Calculated properties

r2SCAN+U gives Na2NiSnO4 (P2/c) a magnetic moment of 0.00 μB/atom.